Compound	Symmetry	Theory	Formation enthalpy [eV atom⁻¹]
magnesium molybdenum oxide MgMo2O4	#227	r2SCAN+U+rVV10	-2.26